First-principles data

When BaSr2SiO5 in I4/mcm is calculated with r2SCAN, the volume is 14.9 Å³/atom.
We ran r²SCAN+rVV10 on LaPS4 in P4_2/mnm and found that its volume is 26.0 Å³/atom.
When (HF)3(NF3) in R-3 is calculated with r²SCAN+D4, the volume is 11.7 Å³/atom.
We ran r²SCAN+rVV10 on RbTl2BSe3 in P2_1/c and found that its volume is 28.6 Å³/atom.